Simulation summary

At the r2SCAN level, TaNi9Sb2 [Pmmn] shows an energy of formation of -0.15 eV per atom.